Simulation summary

At the PBEsol level, Fe$_{2}$Pt$_{3}$Co$_{3}$ (No. 99) shows a mean atomic volume of 12.5 Å³/atom. At the r²SCAN+SOC level, a two-dimensional (2D) nanosheet of WSeTe (remark: doubtful) shows an electron affinity χ of 4.14 eV. According to LDA, Zr$_{2}$CSi (No. 59) (at 4.5 GPa) has a N(E) within ~0.2 eV of E$_{F}$ of 0.266 states/eV per atom. According to LDA, CoRhAl2 (P4/mmm) (on the lattice of CoNiAl2) has a magnetization M of 0.00 μB per atom. At the vdW-DF-C09 level, Mg$_{2}$GeO$_{2}$Se$_{2}$ (No. 8) (-1.5% uniaxial strain along [010]) shows a direction-averaged hole mass m$_{h}$ (harmonic mean) of 1.259 m0. According to vdW-DF-cx, ScTaGe4 (F222) (+0.8% uniaxial strain along [100]) has a N(E) within ~0.2 eV of E$_{F}$ of 0.349 states/eV per atom. At the PBE level, Pb3Zr2TiO9 (Amm2) (remark: doubtful) shows an average electron effective mass of 1.92 m0. According to PBE+D3(BJ), Mo2S3Se (R3m) (-2% biaxial strain in the (0001) plane) has a perpendicular strain ε$_{⊥}$ along the (0001) normal of 1.112 %. According to HSE06@PBE, K$_{2}$TaNbO$_{6}$ (No. 123) (+1.5% shear strain between [110] and [001]) has a theoretical band gap E$_{g}$ of 3.49 eV. As measured, unstrained KTa0.5Nb0.5O3 (alloy) has a band gap of 3.6 eV. At the PBE level, BiVO$_{3}$ (No. 99) shows a heat of formation of -1.65 eV per atom. At the LDA level, Cd2MnS2Se (P3m1) (remark: not the ground state) shows an average electron effective mass of 0.08 m0. According to r²SCAN+rVV10, a two-dimensional (2D) nanosheet of WReO$_{6}$ (remark: doubtful) has a WF of 6.81 eV.